We ran vdW-DF2 on the wurtzite CdS (10-10) surface (t_film = 14.5 Å) (remark: doubtful: it includes the strain energy of another functional's geometry) and found that its surface energy is 0.45 J/m2.
When triclinic Sn2SiGeO8 (P1) is calculated with PW91 (remark: doubtful: it includes the strain energy of another functional's geometry), the energy of mixing from SnSiO4 and SnGeO4 in the Pc structure is 3.474 meV/atom.
We ran PET-OMat-S (machine-learned potential) on the point defect V_Ga[0] (site 1 of 4) in monoclinic Ga2InN3 (Cm) (24 atoms per supercell, pure elements as reference) and found that its formation energy is 7.14 eV.
Measurements on NbLiO3 (R3c) find an electron affinity of 1.5 eV. When the ilmenite NbLiO3 (10-11) surface (t_film = 13.0 Å) is calculated with PBE, the electron affinity is 3.70 eV.